According to r2SCAN+D4, antimony(V) chloride [P2$_1$/c] (at 4 GPa) (remark: doubtful) has an average electron effective mass of 2.14 m_0. According to PBEsol, Ti2AlN [P63/mmc] (-1.5% biaxial strain in the (11-20) plane) has a DOS within ~0.2 eV of E$_F$ of 0.451 states/eV per atom, an E$_{strain}$ of 7.309 meV per atom and a mean in-plane stress σ$_∥$ (positive = tensile) of -5.769 GPa.